NaLaAuBi [F-43m, #216] / r2SCAN+rVV10 / density: 8.66 g/cm³ / cohesive energy: 3.69 eV/atom
BaCdPbP2 [R-3m], temperature: 300 / r2SCAN+rVV10 / lattice thermal conductivity in its best direction at 300 K by the Boltzmann equation in r2SCAN: 4.71 W/(m K) / mean lattice thermal conductivity with one isotope of each element at 300 K by the Boltzmann equation in r2SCAN: 3.64 W/(m K) / share of the heat-carrying phonons' scattering that is by four-phonon collisions at 300 K by the Boltzmann equation in r2SCAN: 13.2 % / free path beyond which half of the heat is carried at 300 K by the Boltzmann equation in r2SCAN: 25.0 nm / lattice thermal conductivity along a at 300 K by the Boltzmann equation in r2SCAN: 4.71 W/(m K) / lattice thermal conductivity along b at 300 K by the Boltzmann equation in r2SCAN: 4.71 W/(m K)
BiVO4 [I-42m, #121] / r2SCAN, static, by perturbation theory / powder-averaged static d: 13.70 pm/V / largest static d for like polarisations: 18.72 pm/V
Sc2InN [P63/mmc] / r2SCAN / formation energy: -1.33 eV/atom
chalcopyrite BeGeAs2, (110) face / r2SCAN / surface energy: 0.92 J/m2
YIn2N3 [Cmc21, #36] / r2SCAN / volume: 16.4 Å³/atom
CsRbHfMoN4 [P213], temperature: 300 / Boltzmann equation in PET-MAD, on a structure that the potential relaxed and DFT didn't / share of the lattice thermal conductivity that is tunnelling between modes at 300 K by the Boltzmann equation in a learned potential: 56.09 % / share of the heat-carrying phonons' scattering that is by four-phonon collisions at 300 K by the Boltzmann equation in a learned potential: 20.9 % / free path beyond which half of the heat is carried at 300 K by the Boltzmann equation in a learned potential: 3.3 nm / lattice thermal conductivity along a at 300 K by the Boltzmann equation in a learned potential: 0.90 W/(m K) / lattice thermal conductivity along b at 300 K by the Boltzmann equation in a learned potential: 0.90 W/(m K) / lattice thermal conductivity along c at 300 K by the Boltzmann equation in a learned potential: 0.90 W/(m K)
NOF3 [P21/c], (010) surface / r2SCAN+rVV10 / surface energy: 0.13 J/m2